DFT results

1. nickel iridium oxide NiIrO4 (space group Cmmm, #65): r2SCAN+U K0 191 GPa